DFT results

rhombohedral Ti<sub>4</sub>Ir<sub>2</sub>Co(0001) [R-3m] (film 13.8 angstroms in thickness) was studied in PBEsol, where its work function equals 3.0 eV. Within LDA, the (11-20) surface of CuGePSe [R3m] (13.4 Å film) is found to have a near-Fermi-level density of states (DOS, window half-width ≈ 0.2 eV) of 0.197 states/eV per atom.